DFT results

Compound, Space group, Case, Functional, Remark, V/N [Å3/atom]
ordered MgSe0.2Te0.8, "R3m, No. 160", -, MACE-MPA-0 (machine-learned potential), -, 32.7
Sc3YIn2Ga3As9, "P31m, No. 157", -, MACE-MPA-0 (machine-learned potential), -, 21.4
Cu2TlSe2, "I4/mmm, No. 139", biaxially strained by -1.2% in the (100) plane, PET-MAD-S 1.6 (machine-learned potential), -, 20.9
CuNi, "P-6m2, No. 187", -, MACE-MPA-0 (machine-learned potential), -, 11.4
Ba2Na2CS, "P-6m2, No. 187", -, r2SCAN meta-GGA, -, 25.2
ordered BaZr0.5Ti0.5O3, "P4/mmm, No. 123", -, DFT (PBE), -, 14.1
Sb2AlP2As, "Cm, No. 8", -, MACE-MPA-0+D3(BJ) (machine-learned potential), doubtful: it relaxed to a cell whose proportions differ from the given one's by over 8%, 26.3
MnCo6Pt, "P4/mmm, No. 123", -, DFT (PBEsol), doubtful, 11.0
Mg2CaHgO4, "R3m, No. 160", -, DFT (PBE), -, 12.1
ordered PdNiGe0.5Si1.5, "Pm, No. 6", biaxially strained by +3% in the (001) plane, DFT (PBEsol), -, 13.9
TaNbP2, P3m1, -, DFT-LDA, -, 18.5
Zn3S2Se, "P3m1, No. 156", biaxially strained by -3% in the (0001) plane, Stillinger-Weber (force field), -, 20.2